Simulation summary

Calculations on V2Ru3 [I4/mmm] with r²SCAN yield a stiffness matrix element C11 of 413 GPa, a stiffness matrix element C12 of 194 GPa, a stiffness matrix element C13 of 186 GPa, a stiffness matrix element C33 of 387 GPa, a stiffness matrix element C44 of 101 GPa and a stiffness matrix element C66 of 122 GPa.
With r²SCAN, we obtain for Sc2TiRh5B2 [P4/mbm] a stiffness matrix element C11 of 351 GPa, a stiffness matrix element C12 of 144 GPa, a stiffness matrix element C13 of 147 GPa, a stiffness matrix element C33 of 355 GPa, a stiffness matrix element C44 of 102 GPa and a stiffness matrix element C66 of 125 GPa.
Calculations on Cs4Co3F10 [P-1] with r2SCAN+U yield a stiffness matrix element C45 of 0.1 GPa, a stiffness matrix element C46 of 0.0 GPa and a stiffness matrix element C56 of 0.0 GPa.
Calculations on ordered ScAs0.2P0.8 [I4/m] with r²SCAN yield a stiffness matrix element C16 of 17.2 GPa.
With r2SCAN+U, we obtain for Sr5Cr3F19 [P1] a stiffness matrix element C44 of 36.7 GPa, a stiffness matrix element C55 of 14.9 GPa, a stiffness matrix element C66 of 13.7 GPa, a stiffness matrix element C14 of 0.3 GPa, a stiffness matrix element C15 of 2.5 GPa and a stiffness matrix element C16 of -0.2 GPa.
With r²SCAN, we obtain for Y3Si2 [Immm] a stiffness matrix element C44 of 26.3 GPa, a stiffness matrix element C55 of 63.4 GPa and a stiffness matrix element C66 of 73.9 GPa.
Calculations on Eu2GeSe4 [P21] with r2SCAN+rVV10 yield a stiffness matrix element C46 of -0.8 GPa.
Calculations on In3Se2S2 [C2/m] with r2SCAN+rVV10 yield a stiffness matrix element C11 of 68.6 GPa, a stiffness matrix element C12 of 32.0 GPa, a stiffness matrix element C13 of 23.7 GPa, a stiffness matrix element C22 of 52.9 GPa, a stiffness matrix element C23 of 39.1 GPa and a stiffness matrix element C33 of 60.4 GPa.
With r2SCAN+rVV10, we obtain for Ba2ZrSe2S2 [I4/mmm] a stiffness matrix element C11 of 127 GPa, a stiffness matrix element C12 of 30.6 GPa, a stiffness matrix element C13 of 27.2 GPa, a stiffness matrix element C33 of 106 GPa, a stiffness matrix element C44 of 20.1 GPa and a stiffness matrix element C66 of 30.8 GPa.
With r2SCAN+rVV10, we obtain for CsOsH2Br8 [P-1] a stiffness matrix element C44 of 7.1 GPa, a stiffness matrix element C55 of 6.2 GPa, a stiffness matrix element C66 of 6.3 GPa, a stiffness matrix element C14 of -0.2 GPa, a stiffness matrix element C15 of -1.8 GPa and a stiffness matrix element C16 of -0.1 GPa.
Calculations on ZnBeTe2 [Cm] with r2SCAN+rVV10 yield a stiffness matrix element C11 of 111 GPa, a stiffness matrix element C12 of 24.9 GPa, a stiffness matrix element C13 of 33.0 GPa, a stiffness matrix element C22 of 104 GPa, a stiffness matrix element C23 of 38.3 GPa and a stiffness matrix element C33 of 100 GPa.
With r²SCAN, we obtain for Rh2Ga9 [Pc] a stiffness matrix element C11 of 181 GPa, a stiffness matrix element C12 of 72.3 GPa, a stiffness matrix element C13 of 43.9 GPa, a stiffness matrix element C22 of 182 GPa, a stiffness matrix element C23 of 70.3 GPa and a stiffness matrix element C33 of 176 GPa.
With r²SCAN, we obtain for Hf4MnZn3 [P4/mmm] a stiffness matrix element C11 of 212 GPa, a stiffness matrix element C12 of 98.9 GPa, a stiffness matrix element C13 of 107 GPa, a stiffness matrix element C33 of 171 GPa, a stiffness matrix element C44 of 83.3 GPa and a stiffness matrix element C66 of 86.8 GPa.
Calculations on Ba2PtZn3 [Fmmm] with r²SCAN yield a stiffness matrix element C44 of 9.5 GPa, a stiffness matrix element C55 of 11.2 GPa and a stiffness matrix element C66 of 10.7 GPa.
Calculations on C10H18Cu2N4O10 [P-1] with r2SCAN+rVV10 yield a stiffness matrix element C45 of -2.5 GPa, a stiffness matrix element C46 of -3.6 GPa and a stiffness matrix element C56 of 2.5 GPa.
With r²SCAN, we obtain for Ba2MgSi2O7 [C2/c] a stiffness matrix element C46 of -7.5 GPa.
Calculations on Ni6InBi [P4/mmm] with r²SCAN yield a stiffness matrix element C11 of 239 GPa, a stiffness matrix element C12 of 134 GPa, a stiffness matrix element C13 of 135 GPa, a stiffness matrix element C33 of 233 GPa, a stiffness matrix element C44 of 89.2 GPa and a stiffness matrix element C66 of 89.3 GPa.
Calculations on C13H11N3O [P-1] with r2SCAN+rVV10 yield a stiffness matrix element C45 of -5.0 GPa, a stiffness matrix element C46 of 4.2 GPa and a stiffness matrix element C56 of -2.2 GPa.
With r2SCAN+U, we obtain for Ba2Cu2FeF12 [P-1] a stiffness matrix element C44 of 35.4 GPa, a stiffness matrix element C55 of 35.9 GPa, a stiffness matrix element C66 of 29.7 GPa, a stiffness matrix element C14 of -4.4 GPa, a stiffness matrix element C15 of 2.8 GPa and a stiffness matrix element C16 of 7.6 GPa.
With r²SCAN, we obtain for Mg17Al11Ge [Cm] a stiffness matrix element C46 of 0.1 GPa.
With r2SCAN+rVV10, we obtain for Sb3SeS3 [P-1] a stiffness matrix element C11 of 42.3 GPa, a stiffness matrix element C12 of 6.2 GPa, a stiffness matrix element C13 of 4.8 GPa, a stiffness matrix element C22 of 29.8 GPa, a stiffness matrix element C23 of 15.9 GPa and a stiffness matrix element C33 of 31.3 GPa.
With r2SCAN+rVV10, we obtain for Mg3Se2S [Cc] a stiffness matrix element C11 of 84.9 GPa, a stiffness matrix element C12 of 41.6 GPa, a stiffness matrix element C13 of 35.6 GPa, a stiffness matrix element C22 of 84.7 GPa, a stiffness matrix element C23 of 35.8 GPa and a stiffness matrix element C33 of 90.5 GPa.
With r²SCAN, we obtain for Nb2CoSi2 [C2/m] a stiffness matrix element C11 of 356 GPa, a stiffness matrix element C12 of 165 GPa, a stiffness matrix element C13 of 114 GPa, a stiffness matrix element C22 of 314 GPa, a stiffness matrix element C23 of 136 GPa and a stiffness matrix element C33 of 394 GPa.
With r2SCAN+rVV10, we obtain for Sr6P3N [R-3] a stiffness matrix element C15 of 4.9 GPa.